Simulation summary

PBEsol gives MgNi8 (space group I4/mmm, #139) a DOS within ~0.2 eV of E_F of 1.558 states/eV per atom, a near-E_F spin polarization of -72.46 % and a maximum atom-resolved spin moment of 0.542 μB.
PET-MAD-S 1.6+D3(BJ) (machine-learned potential) gives LiC2N3 (space group Cmcm, #63) a formation enthalpy of -0.19 eV/atom.
r2SCANh gives ilmenite-type CuVO3 (space group R-3, #148) a calculated energy band gap of 1.25 eV.
LDA gives PbCd5Se4Te2 (space group P3m1, #156) (remark: doubtful: it includes the strain energy of another functional's geometry) a formation enthalpy of -0.36 eV/atom.